Computed values

GaAl(PO₄)₂ (space group P3₂21) by r2SCAN, with faces that a learned potential relaxed and DFT didn't => E_f (5 nm NP, from slabs relaxed by MLIP, not DFT) -2.467 eV atom⁻¹
(130)-oriented Ti₃GaN surface (space group Cmcm) by r2SCAN => fluorine adsorption energy calculated with the r²SCAN functional -2.735 eV